| Crystal | Symmetry | Functional | Result |
|---|---|---|---|
| BeCl₅RbSn | No. 15 | r2SCAN+rVV10 | hole eff. mass (3° from c) 0.58 m0; b-axis hole effective mass 1.8 m0; mh at 3° to the (100) plane normal 3.4 m0 |
| Bi₂Hf₃Pd₄Sb₂ | No. 121 | DFT-r2SCAN | mh (∥ ab) 0.35 m0; m*h,∥c 8.0 m0 |